Simulation summary

Compound	Symmetry	Case	Method	Remark	Result
Si:In,Sb grown at 900 °C with [In] = 10^18 cm⁻³ and [Sb] = 10^19.8 cm⁻³	-	-	r2SCAN	-	log10 hole carrier concentration (cm-3) 7.100; log10 of the compensating charge density in cm⁻³ 19.8; common logarithm of the solubility per cubic centimeter 14.56; dopant supersaturation 0.402 eV
Pt₃CuB(100)	Pm3̄m	alternative termination	r²SCAN	-	surface formation energy 1.1 J/m2
BiCuTe₂	P6₃mc	-	r2SCAN+rVV10	-	volume 29 Å3/atom
BiSbBr₆	P312	-	r²SCAN	-	high-frequency dielectric constant ε∞ (r2SCAN) 4.94
SrYTe₂	R3̄m	-	GGA-PBE	-	magnetic moment per atom 0.0 μB per atom
LiCaH₃	I4/mcm	-	HSE	-	calculated minimum direct band gap 2.37 eV
Si: silicon with 1 As and 2 Ga added, and 1 Si removed, structure dbc25b	-	-	PBEsol	-	energy relative to the initial configuration -0.45 eV
Ba₂Pd₆Sb(310)	C2/m	-	r²SCAN	-	vacuum work function 3.2 eV
Mn5Fe13Ga7Ge3	Pmm2	-	r²SCAN	-	calculated band gap Eg 0.0 eV
Zn₃Te₂Se	P3m1	-	r2SCAN+rVV10	-	enthalpy of formation -0.6 eV per atom
Gd₄Ru₃Pd(110)	Im3̄m	-	RPBE	on the GdRu side of (110), nearest to Ru	dissociative adsorption barrier of gas-phase N₂ (RPBE) 0.25 eV; dissociation barrier of adsorbed N₂ (RPBE) 1.20 eV; RPBE transition-state energy for N₂ dissociation 0.25 eV; E_ads(dissociated N₂, adjacent fragments, RPBE) -1.43 eV
CsRbZnO₂	Ima2	-	r²SCAN	-	enthalpy of formation -1.4 eV per atom
CsScTe₂	R3̄m	-	the study of doping limits (r2SCAN+rVV10, against HSE06's band edges)	-	p-type doping limit above the VBM -0.75 eV; EC − EF at the n-type doping limit -0.46 eV
Cu₆GaAl	Fm3̄m	-	r²SCAN	-	ρ 8.21 g/cm³; decomposition energy (negative if stable) 14 meV/atom; atomisation energy per atom 3.86 eV per atom; electronic density of states at the Fermi level N(EF) 0.29 per eV per atom
Rb₂Al₂As₂O₇	R3̄m	-	DD-r2SCANH with spin-orbit coupling	-	calculated band gap Eg 7.7 eV
rhombohedral Al₄C₃	R3̄m	-	r²SCAN	-	high-frequency dielectric constant ε∞ (r2SCAN) 7.24